Calculated properties

According to HSE06, TiNb₅Ge₂ (Amm2, orthorhombic) has an average volume per atom of 16.7 A^3/atom. At the GGA-PBEsol level, K₃NaAu₂As₂ (Pm, monoclinic) shows an average volume per atom of 27.3 A^3/atom. According to r²SCAN, K₂CeAg₂S₄ (C2/m, monoclinic) has an average volume per atom of 24.5 A^3/atom. At the PET-MAD-S 1.6 (machine-learned potential) level, V₂Pd₂C (R3̄m, rhombohedral) shows an average volume per atom of 12.4 A^3/atom. At the r²SCAN level, Sr4Ni8GaSiGe2 (Pm) shows an average volume per atom of 18.9 A^3/atom. According to r²SCAN, Ti₇Fe₄Co₂ (C2/m, monoclinic) (remark: doubtful) has an average volume per atom of 14.0 A^3/atom. According to HSE06, MgHgCd₂S₄ (Cm, monoclinic) has an average volume per atom of 24.9 A^3/atom. According to PET-OMat-S (machine-learned potential), Y₈C₄Bi (C2/m, monoclinic) has an average volume per atom of 22.2 A^3/atom.